At the r2SCAN+SOC level, the (100) surface of VPtGa in I4mm (9.7 Å film) shows a DOS within ~0.2 eV of E_F of 0.509 states/eV per atom.
At the GGA-PBEsol level, the Pd2AsTe (11-20) surface in P-6m2 (film thickness 4.0 Å) (remark: doubtful) shows a DOS within ~0.2 eV of E_F of 0.765 states/eV per atom.
At the DFT-LDA level, the (110) surface of MgSc5Ni4 in P4/mmm (8.9 Å film) shows a DOS within ~0.2 eV of E_F of 0.784 states/eV per atom.
At the HSE12s level, CrFeSb4 in P2/m shows a DOS within ~0.2 eV of E_F of 0.155 states/eV per atom, a spin polarisation in the vicinity of the Fermi level of -10.23 % and a maximum spin magnetic moment on a single atom of 3.658 Bohr magnetons.
According to BLYP, the trititanium aluminide (100) surface in Pmmn (film thickness 9.2 Å) has a DOS within ~0.2 eV of E_F of 1.315 states/eV per atom.
At the HISS level, the Fe3Ir (100) surface in Pmmn (film thickness 4.0 Å) shows a DOS within ~0.2 eV of E_F of 0.278 states/eV per atom, a spin polarisation in the vicinity of the Fermi level of -31.52 % and a maximum spin magnetic moment on a single atom of 3.384 Bohr magnetons.
At the HSE level, the (100) surface of Ni2AuCu in I-4m2 (5.5 Å film) shows a DOS within ~0.2 eV of E_F of 0.278 states/eV per atom and a maximum spin magnetic moment on a single atom of 1.021 Bohr magnetons.
According to rev-vdW-DF2, the Mg2Rh (10-10) surface in P-62m (film thickness 6.5 Å) has a DOS within ~0.2 eV of E_F of 0.460 states/eV per atom.